Calculated properties

Compound & Symmetry & Case & Method & Remark & Result \\
\hline
zb-GaN:Be,Ti with Be on 12.5% and Ti on 12.5% of cation sites & - & zero stress, one Ga$_{36}$Be$_{6}$Ti$_{6}$N$_{48}$ special quasirandom structure (SQS) & r2SCAN & not checked against measurements & a-axis lattice parameter 4.451 angstrom \\
dissociation of adsorbed NH$_{3}$ into adsorbed NH$_{2}$ and H on CO-precovered Ir(111) (7.8 CO per nm²) & - & 1.03 nm² surface supercell & harmonic transition-state theory on rev-vdW-DF2 & this method missed its lab check on clean surfaces' barriers; the layer rearranges into a higher form than its reference, and a lower one may exist & 200 °C forward rate constant, log10(k/s⁻¹) 0.8; 300 °C forward rate constant, log10(k/s⁻¹) 3.0; 400 °C forward rate constant, log10(k/s⁻¹) 4.6; lg(k$_{rev}$/s⁻¹) at 300 °C, site-normalised, unit coverages 5.5; log10 of the reactive uptake coefficient at 300 °C, excluding site blocking by the layer -6.5 \\
self-trapped holes (a peroxide at charge +2) in amorphous In-Ga oxide (In:Ga = 1:5) & - & - & HSE06 (relaxed in HSE06) & a learned potential made the glass; not checked against measurements, and a related check on crystals missed & standard deviation over sites at the top of the valence band of the effective correlation energy U 0.24 eV \\
amorphous In-Ga-Zn oxide (In:Ga:Zn = 2:1:1) & - & In atom (bonded to 5 O; 2.79 Å from the defect) at an O vacancy with one H 2.3 Å away (charge -1; as H on metal; the missing O was bonded to 1 In and 2 Ga; the metals nearest to the vacant site are Ga at 1.7 Å, In at 1.7 Å, Ga at 2.2 Å, Zn at 3.2 Å and In at 3.2 Å) & HSE06 on r²SCAN geometries & such values missed their lab check, which had only other elements; a learned potential made the glass; it may ionize in a larger cell; metals trap two of the electrons, and in HSE06 such forms are almost never as stable as charge +1 & ¹¹⁵In quadrupolar coupling constant C_Q 264 MHz \\
nitrogen substituting for oxygen near the interface of amorphous Al$_{2}$O$_{3}$ on amorphous InGa$_{3}$Zn$_{2}$O$_{8}$ & - & at a depth of 1.8 Å in amorphous Al$_{2}$O$_{3}$ from interface 1, with 2 Al and 1 Ga nearest neighbors & HSE06 & one site in one model; includes a wider rearrangement of the stack; not converged with the cell's size; this method missed its lab check & thermodynamic transition level ε(+3/+2) relative to the valence band maximum of amorphous InGa$_{3}$Zn$_{2}$O$_{8}$ 1.15 eV; trap depth below the conduction band of amorphous InGa$_{3}$Zn$_{2}$O$_{8}$, +3/+2 transition 1.71 eV; thermodynamic transition level ε(+3/+2) relative to the valence band maximum of amorphous Al$_{2}$O$_{3}$ 0.86 eV; trap depth below the conduction band of amorphous Al$_{2}$O$_{3}$, +3/+2 transition 4.58 eV \\
aqueous-phase Si–F bond cleavage by H2O in a Si(SiH$_{3}$)$_{3}$–F cluster representing silicon after halogen etching & - & in neat water with 4 additional explicit waters, associative route & PBE0-D3(BJ)/SMD//B3LYP-D4 & this method missed its lab check & free energy of the pre-reaction complex with respect to the isolated reactants at 25 °C 25.9 kJ mol⁻¹; ΔG of the first intermediate (adduct) vs. separated reactants at 25 °C 38.2 kJ mol⁻¹; Gibbs energy ΔG of the 2nd intermediate (addition complex) relative to the infinitely separated reactants at 25 °C 75.1 kJ mol⁻¹; G$_{rel}$ of the product complex (25 °C, reference: infinitely separated reactants) 25.1 kJ mol⁻¹ \\
P-4m2 GaAlAs$_{2}$ with 6.8×10²⁰ Be atoms/cm³ occupying 6.25% of the Ga positions & - & chemically ordered alloy, periodic neutral impurities, r2SCAN lattice of the undoped host, spin-orbit coupling neglected & TASK on r²SCAN geometries & not checked against measurements & number of free holes contributed by each dopant atom 1 \\
alpha-alumina & - & C at the Al position adjacent to La at the Al position, charge -2, spin 1/2, about C1 symmetry, nucleus: La with 10 O at 2.13 to 3.09 Å and 1 C at 2.78 Å, part of the defect, 2.78 Å from the atom with the most spin & PBEsol on HSE06 geometries & the isotropic part lacks core polarization & isotropic HFCC for lanthanum-139 -6.10 MHz; axial component T of the ¹³⁹La A-tensor (A∥ = a$_{iso}$ + 2T) 2.31 MHz \\
silicon & No. 227 & gold on the silicon site at the undissociated screw dislocation, Burgers vector 1/2⟨110⟩, line along ⟨110⟩, core structure: glide set, reconstructed with a double period, one defect per 15.4 Å of line & HSE06 on r²SCAN geometries & the same calculation in r2SCAN missed its lab check & binding energy to the dislocation in charge state 0 (positive = attractive) 1.69 eV; binding energy to the dislocation in charge state +1 (positive = attractive) 1.81 eV; binding energy to the dislocation in charge state -1 (positive = attractive) 1.72 eV \\
niobium & No. 229 & cobalt replacing niobium at the pure screw (1/2)⟨111⟩ dislocation, b = 1/2⟨111⟩, line direction ⟨111⟩, defect spacing of 8.5 Å along the line & PBEsol & - & Co nearest-neighbour distance in bulk 2.76 angstrom; q_Löwdin(Co), bulk 0.38 e \\
reaction Mo((CH3)3CN)2Cl2(g) + 2 Al(CH3)3(g) → Mo(s) + 2 Al(CH3)2Cl(g) + 2 CH3C(CH2)CH3(g) + 1/2 HCN(g) + 3/4 H2(g) + 3/4 N2(g) + 3/2 CH4(g) & - & - & CCSD(T) with measured sublimation enthalpies & - & reaction enthalpy at 298 K -1.09 eV \\
hydroxylated wurtzite ZnO(10-10), with 3.0 terminal OH, 3.0 bridging OH and 3.0 H2O per nm² & - & W atom (in F5W; bonded to 5 F, and to O of the surface) of the adsorbed product of the step O-H* + WF6 → O-WF5* + HF, coverage 0.75 per nm² & PBEsol ΔSCF on r²SCAN+rVV10 geometries & not checked against measurements; the product may have lower forms; less sure, as electrons probably drifted into a level that the hole pulls down; less sure for a transition metal in a compound & W 4f7/2 XPS peak shift in binding energy, referenced to W with 6 bonded F neighbours in WF$_{6}$ vapour -3.76 eV \\
Si(001)-(2×1):H at an in-plane strain of +3.0% & - & neutral Te atom on Si's site, surface cell area 2.51 nm² & rev-vdW-DF2//r²SCAN+rVV10 & r2SCAN+rVV10 missed its lab check & E(top layer) − E(layer 9) 0.66 eV; segregation energy from layer 9 to layer 2, negative if favorable -0.35 eV; segregation energy from the ninth to the third atomic layer (between the dimer rows), negative if favourable -0.10 eV; segregation energy from the ninth to the third atomic layer (under a dimer row), negative if favourable 0.02 eV; E$_{seg}$(9→4), inter-row site, negative = favourable -0.05 eV; layer-9-to-layer-4 segregation energy, beneath-dimer-row position, negative values favour segregation 0.14 eV \\
polar Pca2₁ ZrO$_{2}$ containing Al on 12.5% of cation sites together with compensating O-site vacancies on 3.12% of O sites & - & in-plane lattice fixed to the polar phase's (111) plane at 0% biaxial strain, most stable orientation of this phase, one Zr$_{28}$Al$_{4}$O$_{62}$ special quasirandom structure & r²SCAN+rVV10 & the best-oriented polar phase is strongly distorted & Al effective coordination number 5.1; mean bond length at Al sites 1.892 angstrom; Zr effective coordination number 6.3; mean bond length at Zr sites 2.128 angstrom; O effective coordination number 3.1; mean bond length at O sites 2.089 angstrom \\
Al vacancy near the interface of SiO$_{2}$ on the polar faces of Al$_{0.25}$Ga$_{0.75}$N & - & IF 1, metal-face (0001) Al$_{0.25}$Ga$_{0.75}$N against SiO$_{2}$, depth 3.1 Å in Al$_{0.25}$Ga$_{0.75}$N, NN: 4 N & HISS & one site in one model; not converged with the cell's size; the same calculation in HSE06 missed its lab check & disproportionation energy U_eff for 2 D^q → D^(q+1) + D^(q−1), q = -1 0.68 eV \\
the reaction CHCCHCHCHO* + O* → CHCCHCHCO* + OH* on Pt(111) & - & - & harmonic transition-state theory on optB88-vdW//rev-vdW-DF2 & the same calculation in rev-vdW-DF2 missed its lab check on barriers & log10(k$_{f}$/s⁻¹) at 200 °C, per site at unit coverages 0.5; log10(k$_{f}$/s⁻¹) at 300 °C, per site at unit coverages 2.8; log10(k$_{f}$/s⁻¹) at 400 °C, per site at unit coverages 4.5; lg(k$_{rev}$/s⁻¹) at 300 °C, site-normalised, unit coverages -3.2 \\
magnesium oxide & No. 225 & F at the O position adjacent to Ga at the Mg position, q = +1, S = 1/2, near-C4v symmetry & PBEsol on HSE06 geometries & this charge is never the stable one & sum of F atomic spin populations 0.08 electrons; sum of Ga atomic spin populations 0.36 electrons; sum of Mg atomic spin populations 0.12 electrons; sum of O atomic spin populations 0.44 electrons \\
reaction chd* → cyclo[CH2CHCHCHCHCH]* + H* on Ru(0001) precovered with 1.3 dmbd per nm² & - & 1.59 nm² cell, chd: 1,3-cyclohexadiene, dmbd: 2,3-dimethylbutadiene & harmonic transition-state theory on rev-vdW-DF2 & this method missed its lab check on clean surfaces' barriers; may be too fast, as any rise to the separated fragments isn't counted & 200 °C forward rate constant, log10(k/s⁻¹) 13.0; 300 °C forward rate constant, log10(k/s⁻¹) 13.1; 400 °C forward rate constant, log10(k/s⁻¹) 13.1 \\
reaction Co(iPr-dad)2* → Co(CH3CH(CH3)NCHCNCH(CH3)CH3)(iPr-dad)* + H* on Si-terminated CoSi2(111) precovered with 5.4 Cl per nm² & - & 1.49 nm² cell, iPr-dad: 1,4-diisopropyl-1,4-diazabutadiene & harmonic transition-state theory on r²SCAN+rVV10//rev-vdW-DF2 & the same calculation in rev-vdW-DF2 missed its lab check on clean surfaces' barriers; the barrier may be too high, as the path starts above the reactants' lowest state; may be too fast, as any rise to the separated fragments isn't counted & 200 °C forward rate constant, log10(k/s⁻¹) 7.1; 300 °C forward rate constant, log10(k/s⁻¹) 8.2; 400 °C forward rate constant, log10(k/s⁻¹) 9.0 \\
antipolar Pbca polymorph of ZrO$_{2}$ containing 3.12% scandium in its cation sublattice and 1.56% hydrogen in its anion sublattice & - & zero stress, one Zr$_{31}$ScO$_{63}$H special quasirandom structure (SQS) & HSE06 on r²SCAN+rVV10 geometries & not checked against measurements & energy relative to the polar o-phase (Pca2_1) -6.2 meV per formula unit \\
Hf(HI)(NH)I$_{2}$* → Hf(NH)I$_{2}$* + HI* on Hf/N-terminated HfN(100) & - & - & rev-vdW-DF2 & freeing the products takes more than this barrier; a reactant or product has no intact minimum & transition-state Hf–I bond length for the bond being broken 3.36 angstrom; ν‡ (magnitude of the imaginary frequency, fixed slab) 42 cm^-1; net QTAIM charge on the adsorbate in the transition state -1.07 e; ZPE correction to the forward barrier -0.01 eV \\
amorphous In-Ga-Zn oxide (In:Ga:Zn = 1:2:1) & - & Ga atom (bonded to 4 O; 3.22 Å from the defect) at an O vacancy (charge +2; the missing O was bonded to 1 In, 1 Ga and 1 Zn; nearest metals Zn at 2.4 Å, Ga at 2.8 Å, In at 2.9 Å, Ga at 3.1 Å and Ga at 3.2 Å) & r2SCAN & such values missed their lab check; a learned potential made the glass & ⁷¹Ga quadrupolar coupling constant C_Q -13.9 MHz; quadrupolar asymmetry 0.85 \\
α-gallium nitride & - & $\mathrm{Mo_{i}}$ diffusion, path: the lowest for long-range travel within one plane, charge +3 & HSE06 & a change of spin could lower the barrier; a doubtful electronic state; not checked against measurements & migration energy ΔE$_{m}$ 2.09 eV; pressure derivative of the migration barrier, dE_m/dP 4.1 Å3 \\
short-circuited TiN(111)/Al$_{0.67}$Sc$_{0.33}$N(0001)/TiN(111) capacitor with a wurtzite film and Ti-terminated electrodes & - & 8 cation planes thick, ordered alloy with zigzag chains of the rarer cation, rock-salt TiN strained to fit the film, single domain, with 1/3 O added for each outermost cation at its top interface, polarized toward the top interface & r²SCAN+rVV10 & not checked against measurements; the electrode is strained by up to 5.6% & normal component of the electric field within the film (negative if directed against the polarisation) 5.3 MV/cm \\
zincblende indium phosphide & No. 216 & In antisite on the P site, charge 0, spin 1, about C3v symmetry, nucleus: In with 3 P at 2.56 to 2.57 Å and 1 In at 2.65 Å, 2.65 Å from the atom with the most spin & HSE06 & the isotropic part lacks core polarization & principal ¹¹⁵In hyperfine coupling constant of smallest magnitude -121 MHz; principal ¹¹⁵In hyperfine coupling constant of intermediate magnitude -121 MHz; largest-magnitude principal component of the indium-115 hyperfine interaction -125 MHz \\
a-In-Ga-Mg-O (In:Ga:Mg = 1:1:1) containing an H_i defect & - & site average & DD-PBE0 + transition-state theory with r²SCAN prefactors & a learned potential made the glass; not checked against measurements & base-10 logarithm of the transition-state-theory rate (per second) of the lowest-barrier proton migration step to another O, q = +1, 100 °C 4.1; base-10 logarithm of the transition-state-theory rate (per second) of the lowest-barrier proton migration step to another O, q = +1, 250 °C 6.7; base-10 logarithm of the transition-state-theory rate (per second) of the lowest-barrier proton migration step to another O, q = +1, 400 °C 8.1 \\
rhombohedral LaAlO3 & R-3c & Sb on Al's site, in its lowest form at each charge & HSE06 & rough, as the host's stress is far from linear; it may have changed its form; not checked against measurements & ΔE^f (q = 0, σ ∥ [100], ε = -1%) 131 meV; ΔE^f (q = 0, σ ∥ [100], ε = +1%) -177 meV \\
titanium nitride & No. 225 & ordered alloy with Zr substituting for 1 of 8 Ti atoms, neutral Ti7ZrN8 cell of symmetry Fm-3m, in tension along [100], other stresses relaxed & r2SCAN & - & length of the most stretched Ti–N bond at 0% tensile strain 2.089 angstrom; length of the most stretched Ti–N bond at 1% tensile strain 2.112 angstrom; length of the most stretched Ti–N bond at 2.5% tensile strain 2.148 angstrom; length of the most stretched Ti–N bond at 5% tensile strain 2.209 angstrom; length of the most stretched Ti–N bond at 7.5% tensile strain 2.272 angstrom; length of the most stretched Ti–N bond at 10% tensile strain 2.336 angstrom \\
R3m InGaZnO$_{4}$ with 25% of the Ga atoms replaced by Sb (3.1×10²¹ cm⁻³) & - & crystalline, Ga and Zn in distinct layers, ordered neutral dopants, lattice constants fixed at pristine r2SCAN values, dopant site symmetry m, SOC neglected & HSE06 on r²SCAN geometries & not checked against measurements & valence band edge shift due to doping (lowest split component) -0.092 eV; spectral weight w of the lowest-lying state split from the VB edge 38 %; energy shift upon doping of the second-lowest component of the split valence band maximum 0.009 eV; SW of the 2nd-lowest VBM sublevel 40 % \\
α-quartz SiO2 & P3221 & interstitial B, net spin 1 μB at charge +2 and 0 μB at charge +1, in a metastable form at charge +1 & r2SCAN & one charge is never the lowest (negative U); this method missed its lab check & charge-state transition level (1+/2+) referenced to the VBM 2.80 eV; charge-state transition level (1+/2+) under the CBM 3.80 eV \\
(0001) surface of β-Si$_{3}$N$_{4}$ bearing 6.0 NH$_{2}$ and 6.0 NH per square nanometer & - & band of the antisymmetric N-H stretch of weakly hydrogen-bonded NH2 bonded to Si (6 modes per cell) at the reacting site before the step N-H* + HfBr4 → N-HfBr3* + HBr, 1.5 nm² supercell & PBEsol & not checked against measurements; rough, from few k-points & in-plane IR intensity per cell (x + y) 210 km/mol \\
BP (F-43m) with a substitutional oxygen concentration of 2.7×10²¹ cm⁻³ (6.25% of the phosphorus sublattice) & - & periodic dopant array, charge state q = 0, cell fixed to the undoped r2SCAN lattice, local symmetry 3m, no SOC & LAK on r²SCAN geometries & not checked against measurements & doping-induced valence band edge shift (aligned at the host cores) -0.227 eV; spectral weight retained by the valence band edge 75 %; oxygen character of the valence band edge 3.5 %; VBM exchange splitting ΔE$_{ex}$ (minority − majority) 0.087 eV; doping-induced conduction band edge shift (aligned at the host cores) 0.042 eV; band-unfolding weight of the CBM state 60 % \\